Computed values

According to optB88-vdW, neutral Si on the C site (Si_{C}) in Si₂CGe (#8) (under +2% of biaxial strain in the (10-10) plane (on the ordered crystal's own axes), 32-atom cell, from the pure elements) (remark: doubtful: it includes the strain energy of another functional's geometry) has a formation energy of -1.1 eV. At the PBE level, an O-on-N substitution (O_{N}) in HfNb₃C₂N₂ (#187) (1 in 8) shows a substitution energy of -1.6 eV. According to r2SCAN, Mg substituting for Li (next to 8 Li) in Li3Au (Fm-3m) (1 in 24) (remark: doubtful: it includes the strain energy of another functional's geometry) has a substitution energy of 0.0 eV. According to PBEsol, CaZnO₂ (#115) has a theoretical widest gap near the Fermi level of 1.251 eV and a theoretical gap between filled and empty levels of 1.251 eV. At the MACE-MPA-0 (machine-learned potential) level, a neutral O interstitial in Ge3Si3N8 (Imm2) (28-atom cell, from the pure elements) shows a formation energy of 2.4 eV. According to PBE, SnSiO4 (Pmn21) has a formation energy of -2.0 eV/atom. According to LDA, a neutral missing O atom (V_{O}) (site 6 of 6) in Zn₃InAlO₆ (#160) (33-atom cell) has a theoretical widest gap near the Fermi level of 1.028 eV and a theoretical gap between filled and empty levels of 1.028 eV. In experiments on GeO2 (amorphous), the optical gap is 5.63 eV. At the HSE06 level, cristobalite-type germanium oxide (#92) shows a theoretical widest gap near the Fermi level of 5.324 eV and a theoretical gap between filled and empty levels of 5.324 eV. According to LDA, the (110) VFe surface (#221) (6.0 Å film) has a magnetic moment of 0.0 μB/atom. At the PET-OMat-S+D3(BJ) (machine-learned potential) level, ordered ZnS₀.₅Se₀.₅ (#160) shows a formation energy of -0.8 eV/atom. At the rev-vdW-DF2 level, a neutral W-on-Se antisite in WMoSeTe3 (P3m1) (24-atom cell, from the pure elements) shows a formation energy of 5.3 eV. According to PBEsol, Sc2AsPO8 (I-4m2) has a volume of 11 Å³/atom. Experimentally, MgF2 (P42/mnm) has a refractive index of 1.39 (at 633 nm) and a size of the birefringence of 0.012 (single crystal, green light, optically positive). Experimentally, MgF2 (rutile, P42/mnm) has an electronic permittivity of 1.9. At the PBEsol level, fluorite-type magnesium difluoride (#225) shows a mean electronic relative permittivity of 2.163, a long-wavelength refractive index (mean over directions) of 1.471 and a birefringence (extraordinary less ordinary index) of 0.000. At the PBE level, Ta₃Ga (#223) shows a theoretical band gap of 0.0 eV. At the PBEsol level, the (001) surface of altaite (lead(II) telluride) (13.1 Å film) shows a surface energy of 0.2 J/m2. According to PBEsol+D3(BJ), a neutral missing Ga atom (V_{Ga}) (site 2 of 3) in In₃Ga₃As₅Sb (#156) (36-atom cell, from the pure elements) (remark: doubtful: it includes the strain energy of another functional's geometry) has a formation energy of 1.4 eV. At the PBE level, the (112̄0) PtAu surface (#187) (12.5 Å film) shows a density of states within about 0.2 eV of the Fermi level of 0.602 states/eV per atom. According to PBE, a neutral Au-on-Sn antisite in Au5Sn (R32) (24-atom cell) has a density of states within about 0.4 eV of the Fermi level of 0.352 states/eV per atom. According to PBEsol, a neutral missing Hg atom (V_{Hg}) (site 1 of 3) in CdHg₃Zn₂Te₆ (#156) (36-atom cell) has a theoretical gap between filled and empty levels of 0.000 eV. According to PBE+D3(BJ), a 2D slab of antimony tritelluride (Sb₂Te₃) (#166) (2 layers) has an electron affinity of 4.3 eV. According to PBEsol, a neutral missing Mg atom (V_{Mg}) in ordered Mg₀.₇₅Cd₀.₂₅O (#221) (32-atom cell, from the pure elements) has a formation energy of 5.7 eV. At the PBE level, V₂InB₂ (#65) shows a volume of 12 Å³/atom. According to PET-OMat-S (machine-learned potential), a neutral missing Al atom (V_{Al}) in YInAlN₃ (#156) (24-atom cell, from the pure elements) has a formation energy of 6.5 eV. At the PBE+D3(BJ) level, a 2D slab of BiSb₃S₃Te₃ (#8) (1 layer) shows a mean distance to the nearest neighbour of 2.844 Å, a height between the outermost atoms of 7.209 Å, a lattice constant a of 4.087 Å and a lattice constant b of 7.050 Å.